Calculated properties

According to HSE06@PBE, Al2PAs in P-4m2, no. 115 (+2% uniaxial strain along [110]) has a computed band gap Eg of 2.06 eV.
According to WC, CuAu-I-type Ga2SbAs has a computed band gap Eg of 0.00 eV. In experiments on GaAs0.5Sb0.5 (alloy, F-43m), the band gap is 0.81 eV.
According to PBEsol, Rb6AuCuO2 (rubidium gold copper oxide) in P-6m2, no. 187 (+3.6% biaxial strain in the (0001) plane, other dimensions held) has a computed band gap Eg of 0.96 eV.
At the LDA level, intermetallic Nb2IrCo5 in Amm2, no. 38 shows a computed band gap Eg of 0.00 eV.
At the GW (G0W0 from PBE) level, gamma-CuBr in F-43m, no. 216 (+1% biaxial strain in the (111) plane) shows a computed band gap Eg of 1.21 eV. As measured, unstrained CuBr (cubic, F-43m) has a band gap of 2.94 eV (300 K, direct).
According to PBE, TiHfSrBaO6 in P4/nmm, no. 129 (on the lattice of BaSrHfZrO6) has a computed band gap Eg of 1.60 eV.
According to LDA, NbW2MoS8 (niobium tungsten molybdenum sulfide) in P3m1, no. 156 (-1% biaxial strain in the (0001) plane) has a computed band gap Eg of 0.00 eV.
According to r²SCAN, RuCoNi2Si8 (ruthenium cobalt nickel silicide) in Cm, no. 8 (+2% uniaxial strain along [100]) has a computed band gap Eg of 0.00 eV.